Calculated properties

| Formula | Symmetry | Case | Method | Computed smallest direct gap [eV] |
|---|---|---|---|---|
| Ge3SSeTe | P3m1 | (11-20) surface, 7.9 Å film | HSE | 1.252 |
| ordered Cd0.4Zn0.6S0.6Se0.4 | R3m, rhombohedral | (11-20) surface plane, 6.0 Å slab | HSE | 3.165 |
| ordered Mg0.25Zn0.75S0.5Se0.5 | P3m1, trigonal | (11-20) surface plane, 4.0 Å slab | PBEsol+D3(BJ) | 3.228 |
| Sb2Se2Te | R-3m, rhombohedral | - | HSE | 0.687 |